HSE06 gives tin on the phosphorus site in 3C-GaP (charge +1, spin 1, about C3v symmetry, nucleus: P with 4 Ga at 2.34 to 2.38 Å, 3.88 Å from the atom with the most spin, mean of 6 alike) (remark: the ground state is unsure; the isotropic part lacks core polarization) a weakest principal phosphorus-31 hyperfine coupling of 5.92 MHz, a ³¹P A-tensor principal component of second-largest magnitude of 7.78 MHz and a ³¹P principal hyperfine coupling constant (largest in magnitude) of 46.1 MHz.